Simulation summary

Compound	Case	Theory	Remark	Result
Sn-doped InAs (F-43m, 2.8×10²⁰ cm⁻³, 1.56% of In sites substituted)	periodically arranged neutral impurities, cell dimensions from r2SCAN+rVV10 for the undoped crystal, no spin-orbit interaction	LAK on r²SCAN geometries	the same calculation in HSE06 missed its lab check; the sampled k-points may miss some valleys	optical effective mass of the conduction electrons 0.257 m0; bare free-carrier plasmon energy 1.22 eV
single Ir adatom at a close-packed step on the W(110) surface	-	PBEsol	-	ΔE(terrace → step foot) -0.256 eV